Calculated properties

* silver nickel chromium selenide (Ag2NiCr3Se8) [#166]: DFT (r2SCAN) average Bader volume per Ag atom 22.4 Å3, average Bader volume per Ni atom 11.1 Å3, average Bader volume per Cr atom 10.8 Å3, average Bader volume per Se atom 26.2 Å3